magnesium niobate (P2$_1$/c) | r²SCAN | single-crystal elastic constant C46 0.3 GPa
Hf$_4$FeCuP$_2$ (Pm) | r²SCAN | single-crystal elastic constant C46 13.1 GPa
YPSe$_2$S$_2$ (P$\bar{1}$) | r²SCAN+rVV10 | single-crystal elastic constant C11 71.1 GPa | single-crystal elastic constant C12 10.7 GPa | single-crystal elastic constant C13 13.1 GPa | single-crystal elastic constant C22 62.1 GPa | single-crystal elastic constant C23 10.8 GPa | single-crystal elastic constant C33 22.8 GPa
Cs$_2$SrV$_4$O$_{12}$ (P4/mmm) | r²SCAN | single-crystal elastic constant C11 98.3 GPa | single-crystal elastic constant C12 33.3 GPa | single-crystal elastic constant C13 33.4 GPa | single-crystal elastic constant C33 81.4 GPa | single-crystal elastic constant C44 22.4 GPa | single-crystal elastic constant C66 21.9 GPa
Fe$_5$B$_6$ (Cmmm) | r²SCAN | single-crystal elastic constant C44 168 GPa | single-crystal elastic constant C55 183 GPa | single-crystal elastic constant C66 170 GPa
Sc$_5$NiGa$_4$ (P4/mmm) | r²SCAN | single-crystal elastic constant C11 124 GPa | single-crystal elastic constant C12 66.3 GPa | single-crystal elastic constant C13 82.2 GPa | single-crystal elastic constant C33 99.9 GPa | single-crystal elastic constant C44 66.6 GPa | single-crystal elastic constant C66 73.8 GPa
Co3Ir2 (C2/m) | r²SCAN | single-crystal elastic constant C44 161 GPa | single-crystal elastic constant C55 80.0 GPa | single-crystal elastic constant C66 141 GPa | single-crystal elastic constant C15 41.5 GPa | single-crystal elastic constant C25 8.4 GPa | single-crystal elastic constant C35 -14.8 GPa
Sc$_3$InAl$_2$ (P4/mmm) | r²SCAN | single-crystal elastic constant C11 115 GPa | single-crystal elastic constant C12 58.1 GPa | single-crystal elastic constant C13 57.9 GPa | single-crystal elastic constant C33 126 GPa | single-crystal elastic constant C44 75.6 GPa | single-crystal elastic constant C66 60.8 GPa